| crystal | symmetry | method | formation energy from the elements [eV per atom] | lab value |
|---|---|---|---|---|
| rutile-type iron(II) fluoride | - | GGA-PBEsol | -1.86 | formation enthalpy = -711.3 kJ/mol (298 K) |
| K4Nb6O17 | Pna21 | HSE | -2.67 | - |